Computed values

According to hybrid DFT (HSE06), RuNi2Al3 [P4/mmm] has a N(E) within ~0.2 eV of EF of 0.219 states/eV per atom.
According to DFT-PBEsol, Pb5Zn2Se2Te5 [R3m] has a volume of 29 Å3/atom.
At the hybrid DFT (HSE06) level, Cd₆Se₅Te [P3̄m1] shows a calculated bandgap energy of 0.0 eV.
At the MACE-MPA-0 (machine-learned potential) level, Ir3Al [I4/mcm] shows a ΔHf of -0.4 eV/atom.
At the DFT-PBEsol level, MoRuFe₂ [P4/mmm] (remark: not the ground state) shows an element-resolved orbital moment for the most magnetic element of 0.028 μ_B.
At the DFT-PBEsol level, La₄RhAg₃ [Pmm2] (remark: without LO-TO splitting) shows a highest-frequency Γ mode without LO–TO splitting of 138 cm^-1.
According to r²SCAN+rVV10, TiSn₃SSe₇ [Pm] has a reflectivity R(λ = 589 nm) of 30.73 %, a refractive index at 589 nm of 3.220, an extinction coefficient at 589 nm of 0.886, a refractive index at 193 nm of 2.003 and an extinction coefficient at 193 nm of 2.329.
At the PET-OMat-S (machine-learned potential) level, V2Ir3Zn [P4/mmm] shows a volume of 14 Å3/atom.
According to DFT-PBEsol, SrSc2ZrO6 [P4/mmm] has an effective mass of electrons of 0.77 m₀.
According to PET-OMAD-S (machine-learned potential), Sc8B2N2Se3S [C2/m] has a volume of 16 Å3/atom.
According to MACE-MPA-0 (machine-learned potential), BaSP₂O₈ [C2/m] has a lowest zone-center optical phonon frequency (negative if imaginary) of -389.9 cm^-1.
According to PBE0-1/3, Cd₄SSe₂Te [P4̄m2] (+1% uniaxial strain along [001]) has a calculated bandgap energy of 2.6 eV.
According to hybrid DFT (HSE06), Ba₆SSe₃Te₂ [C2/m] (-2.4% biaxial strain in the (100) plane) has a volume of 37 Å3/atom.
At the MS-B86bl level, La₂Ni₃MnSn₄ [P4̄m2] (remark: not the ground state) shows a calculated bandgap energy of 0.0 eV.
According to DFT-PBEsol, Mg4BC [P3m1] has a volume of 15 Å3/atom.
At the DFT (r2SCAN) level, RaIrPtO₆ [P312] (remark: doubtful) shows a volume of 16 Å3/atom.